compound  space group  system  functional  remark  cleaving energy [J/m2]
orthorhombic Si2Se  Cmcm  2D form, 2 monolayers  r2SCAN+rVV10  -  0.30
monoclinic InSeF  C2/m  2D form, number of layers: 1  HSE06+D3  -  0.18
monoclinic WMo2S3Te3  Cm  2D form, number of layers: 1  r2SCAN+D3(BJ)  -  0.54
monoclinic ordered MoSSe0.5Te0.5  C2/m  2D form, number of layers: 1  r2SCAN+D3(BJ)  -  0.43
monoclinic V2CdBr6  C2/m  2D form, 2 monolayers  LDA  not the ground state  0.15
CaSb2F12  C2  sheet, 2 layers  r2SCAN+D4  -  0.18
monoclinic NbMoS3Se  Cm  2D form, number of layers: 1  rVV10  -  0.47
trigonal Hf3S2SeTe3  P31m  2D form, 2 monolayers  rVV10  -  0.40
orthorhombic ordered CoTeCl0.5Br0.5  Pmm2  2D form, 2 monolayers  LDA  -  0.36
hexagonal SnZnSeTe  P63mc  2D form, 2 monolayers  rVV10  -  0.41
orthorhombic ScSeCl  Pmmn  2D form, 2 monolayers  r2SCAN+D3(BJ)  -  0.27
triclinic HfZr2S3Te3  P1  2D form, number of layers: 1  rVV10  -  0.38
monoclinic OsTlOCl4  C2/m  2D form, number of layers: 1  LDA  -  0.30
CdClI  P21/m  sheet, 3 layers  HSE06+D3  -  0.12
monoclinic ordered SnS0.5Se1.5  Cm  2D form, 2 monolayers  r2SCAN+D3(BJ)  -  0.31
hexagonal AlSe  P63mc  2D form, number of layers: 1  BLYP+D3(BJ)  -  0.55